Formula, Symmetry, System, Method, Remark, Result
Sr(SCN)₂ (strontium thiocyanate), C2/c, "(111) surface, S-terminated, with C beneath", DFT (r2SCAN), -, displacement of surface sulfur atoms away from the middle of the slab 0.13 Å
CdSO₄ (anhydrous cadmium sulfate), Cmcm, "(112) surface, O-terminated, with O and O beneath", DFT (r2SCAN), -, offset of occupied surface levels above the VB edge 0.14 eV; azimuthally averaged tensile surface stress 0.4 N/m
Ga₂NiNd, Cmmm, "(010) surface, Ga-terminated, with Nd beneath", DFT (r2SCAN), -, azimuthally averaged tensile surface stress 1.2 N/m
CaAsO₃, P1̄, "(101̄) surface, As-terminated, with O beneath, from the bulk band edges", hybrid DFT (HSE06), -, ionization potential (IP) 6.5 eV
GaInN₂, Pmc2₁, "(100) surface, InN-terminated, with GaN beneath, from the bulk band edges", hybrid DFT (HSE06), -, electron affinity χ 3.7 eV
Cs2Ba3Cu2Sb2S10, C2/m, "P on S's site, site 8j at 0.06 0.14 0.74", hybrid DFT (HSE06), further charges may be stable, (0/+) donor level above the valence band 0.24 eV; (0/+) donor level below the conduction band 2.17 eV; (-/0) acceptor level above the valence band 1.35 eV; (-/0) acceptor level below the conduction band 1.07 eV; (3-/-) transition level above the valence band 1.88 eV; (3-/-) transition level below the conduction band 0.53 eV
rhombohedral YOF, R-3m, interstitial Mo, DD-RSH-CAM, further charges may be stable, (5+/6+) transition level above the valence band 1.54 eV; (5+/6+) transition level below the conduction band 6.99 eV; (4+/5+) transition level above the valence band 2.15 eV; (4+/5+) transition level below the conduction band 6.39 eV; (3+/4+) transition level above the valence band 3.21 eV; (3+/4+) transition level below the conduction band 5.32 eV
high-temperature clinoenstatite (magnesium metasilicate), C2/c, "Li_Mg, at (0, 0.74, 0.25), Wyckoff 4e, for the growth condition that minimizes the defect's E_f", r2SCAN with HSE06 band edges, further charges may be stable, formation energy (EF = Eg/2) -0.11 eV
Tb3WO6(BO3), P63, "Zr on Tb's site, in the growth that favours it most", r2SCAN with HSE06 band edges, further charges may be stable, formation energy (EF = Eg/2) -0.61 eV
V₂Te, P4/nmm, -, r2SCAN+rVV10, -, volume 18 Å³ per atom
GaAlP2, I-42d, P on Ga's site, r2SCAN with HSE06 band edges, -, (+/2+) double donor level above the valence band 1.04 eV; (+/2+) double donor level below the conduction band 1.24 eV; (0/+) donor level above the valence band 1.48 eV; (0/+) donor level below the conduction band 0.81 eV; (-/0) acceptor level above the valence band 2.04 eV; (-/0) acceptor level below the conduction band 0.25 eV
Li2Ti6O13, C2/m, "Li on Ti's site, site 4i at 0.23 0 0.77, in the growth that favours it most", r2SCAN with HSE06 band edges, -, formation energy (EF = Eg/2) 2.09 eV